formula	case	theory	remark	result
regular O site near the interface between amorphous InGaZn₄O₇ and amorphous HfO₂ on top of it	4.0 Å into the amorphous InGaZn4O7 from interface 2, total charge +1, reaction: O-H → H on another O, sought towards the channel's middle	r²SCAN + harmonic transition-state theory	one path at one site in one model; only H's modes are counted; no tunnelling; not checked against measurements	kinetic isotope effect on the forward rate, hydrogen over deuterium (at 125 °C) 3.8; kinetic isotope effect on the forward rate, hydrogen over deuterium (at 400 °C) 2.4
an O vacancy near the interface of amorphous Al2O3 on amorphous InGaZnO4	0.2 Å into the amorphous InGaZnO4 from interface 1, total charge +2, reaction: H in the O vacancy + H on a nearby anion → the vacancy + H2	r²SCAN + harmonic transition-state theory	one path at one site in one model; only H's modes are counted; no tunnelling; not checked against measurements	kinetic isotope effect on the forward rate, hydrogen over deuterium (at 125 °C) 3.5; kinetic isotope effect on the forward rate, hydrogen over deuterium (at 400 °C) 2.3; kinetic isotope effect on the reverse rate, hydrogen over deuterium (at 125 °C) 2.1; kinetic isotope effect on the reverse rate, hydrogen over deuterium (at 400 °C) 2.0